Calculated properties

## SiHI2 adsorbed on Si-terminated CoSi2(111) precovered with 9.0 Cl per nm², 1.12 nm² cell
rev-vdW-DF2 results
remark: may include a further rebuilding of the surface
shortest bond from adsorbate Si to surface Co: 2.38 Å
longest I-Si bond length within the adsorbate: 2.55 Å
Si-H bond length within the adsorbate: 1.50 Å

## gaseous GaHEt2, name: diethylhydridogallium
binary-encounter-Bethe (BEB) theory on G0W0 levels//ωB97X-D3(BJ) results
remark: not checked against measurements
electron-impact ionization rate coefficient (Maxwellian electrons, kT = 2 eV): 4e-16 m³/s
electron-impact ionization rate coefficient (Maxwellian electrons, kT = 3 eV): 3.3e-15 m³/s
electron-impact ionization rate coefficient (Maxwellian electrons, kT = 5 eV): 2.2e-14 m³/s
electron-impact ionization rate coefficient (Maxwellian electrons, kT = 10 eV): 1.1e-13 m³/s

## Si0.5Ge0.5(100) with every Si–Ge dimer saturated by OH (on Si) and H (on Ge), adjacent dimers in a row oppositely oriented, C atom (in C2H6In; bonded to 3 H and In; one of 2 alike) of the adsorbed product of the step O-H* + InMe3 → O-InMe2* + CH4, coverage 0.82 × 10¹⁴ cm⁻²
HSE06 ΔSCF on r2SCAN+rVV10 geometries results
remark: not checked against measurements; one random arrangement of the alloy; the product may have lower forms
core-level C 1s binding-energy shift (relative to C bonded to 3 H and In in gaseous InMe3): -0.81 eV

## hydroxylated (0001) surface of hexagonal La2O3 with 10.0 OH groups per nm², reaction O-H* + AlMe3 → O-AlMe2* + CH4 (first ligand exchange), A = 1.20 nm² per surface cell
r2SCAN+rVV10 results
zero-point correction to the activation barrier (from the adsorbed state): -0.05 eV
zero-point correction to the transition-state energy (relative to the separated reactants): 0.02 eV
zero-point correction to the adsorption energy before reaction: 0.07 eV

## rhombohedral LaAlO3, point defect Fe(Al), spin-polarized, total moment 3 μB at charge state +2 and 2 μB at charge state +1
r²SCAN results
remark: the spin is unsure
mass-weighted displacement ΔQ between the charge states (+2/+1): 1.31 amu^½ Å
largest displacement of an atom between the charge states (+2/+1): 0.05 Å

## rutile (TiO2), point defect Co(Ti), charge 0, spin 1/2, about C1 symmetry, nucleus: Ti with 6 O at 1.88 to 2.01 Å, 3.5 Å from the atom with the most spin
PBEsol on HSE06 geometries results
remark: not checked against measurements; a lower, rearranged state exists
quadrupole coupling eQVzz/h of ⁴⁷Ti: -20.1 MHz

## the aqueous oxidation of the Si-H bond of Si(GeH3)2(SiH3)-H (a cluster model of SiGe) by H2O2, 3 further explicit waters, etchant at 1 mol/L, an alternative to the lowest path found, one-step oxidation
ωB97M-V/SMD//B3LYP-D4 results
remark: this method missed its lab check
Gibbs energy barrier at 25 °C (largest rise from the reactants or any minimum reached first): 147.7 kJ/mol

## Ge(110), with one F on each top Ge atom, etch step (*Ge)(*GeF)GeF2 + HCl(g) → (*Ge)GeClF2 + *GeHF (HCl breaking the Ge-Ge chain bond; once the site has reacted with 1 F2), 1.36 nm² cell
r2SCAN+rVV10 results
remark: this method missed its lab check on barriers
activation barrier (from the adsorbed state): 1.37 eV
transition-state energy (relative to the separated reactants): 0.96 eV
reverse barrier: 1.35 eV

## a-In-Zn-O (cation ratio In:Zn = 1:5), O atom (bonded to 1 In and 3 Zn; 3.03 Å from the defect) at interstitial H (charge -1; as H on metal; nearest metals Zn at 1.7 Å, Zn at 1.7 Å, Zn at 1.9 Å, Zn at 3.1 Å and Zn at 3.2 Å)
HSE06 on r2SCAN geometries results
remark: such values missed their lab check; a learned potential made the glass; usually not the lowest form at this charge
quadrupole coupling C_Q of ¹⁷O: 1.79 MHz

## amorphous 3:1:1 indium-gallium-zinc oxide, In atom (neighbours O at 2.04, 2.08, 2.15, 2.32 and 2.37 Å; nearest metal Zn at 3.09 Å; 2.16 Å from the defect) at an O vacancy (charge +2; the missing O was bonded to 4 In; nearest metals In at 2.2 Å, In at 2.4 Å, In at 2.5 Å, In at 2.8 Å and Zn at 3.3 Å)
LAK ΔSCF on r2SCAN geometries results
remark: not checked against measurements; a learned potential made the glass; includes a lasting rearrangement of the glass; without the cell's charged background, about 0.2 eV higher per unit of positive charge
core-level In 3d binding-energy shift (relative to its element's mean in the defect-free film): 0.33 eV

## near-interface V_N in a pseudomorphic Al0.5Ga0.5N/GaN(0001) heterostructure, 1.5 Å deep on the Al0.5Ga0.5N side of interface 2 with N-polar (000-1) GaN, 2 Al + 2 Ga neighbours
HSE results
remark: one site in one model; this method missed its lab check
transition level above valence band of Al0.5Ga0.5N (+1/0): 3.56 eV
transition level below conduction band of Al0.5Ga0.5N (+1/0): 0.58 eV

## bare TiN(100), ordered monolayer of the sulfonic acid C18H38O3S (R-SO3H → RSO3* + ½ H2, R = octadecyl), 3.74 molecules per nm², 1 per cell
rev-vdW-DF2 results
remark: this kind of calculation missed its lab check; such changes were mostly too negative
change in work function on coating: 1.06 eV

## Si–O bond cleavage in Si(OSiH3)(OH)2-OSiH3 (a cluster model of SiO2) by OH⁻ in aqueous solution, 1 explicit waters beyond the reactants, c(etchant) = 1 mol/L, associative
DLPNO-CCSD(T)/CBS//B3LYP-D4 plus ωB97M-V/SMD solvation results
remark: this method missed its lab check; with so few waters the barrier may be far off
Gibbs energy barrier at 25 °C (largest rise from the reactants or any minimum reached first): 56.5 kJ/mol
log10 of the Eyring rate per bond in s⁻¹ (25 °C, 1 mol/L of etchant): 2.9

## amorphous 2:3:1 indium-gallium-zinc oxide, O atom (of a hydroxyl; neighbours Ga at 1.91 Å (which has 5 O), In at 2.37 Å (6 O); H at 0.974 Å; 0.97 Å from the defect) at interstitial H (charge +1; as a hydroxyl; nearest metals Ga at 2.3 Å, Ga at 2.6 Å, In at 2.6 Å, In at 3.0 Å and Ga at 3.0 Å), 1 eV line broadening, absolute energy scale set by the measured peak of ZnO
LAK with a full core hole on r2SCAN geometries results
remark: not checked against measurements; a learned potential made the glass
peak cross-section of the O K-edge absorption (1st of 2 peaks): 1.23 Mb
peak cross-section of the O K-edge absorption (2nd of 2 peaks): 0.95 Mb

## InAl3As4 (space group P-43m, no. 215), point defect Mg(i), ordered phase of the alloy
HSE results
distance from the Mg atom to its nearest neighbour, As (charge +2): 2.56 Å

## the gas-phase ion-pair formation e⁻ + HfCl3(NMe2) → HfCl3⁻ + NMe2⁺ (rearranged) + e⁻
r2SCAN-D4//ωB97X-D3(BJ) results
remark: not checked against measurements
thermochemical threshold energy at 0 K: 8.91 eV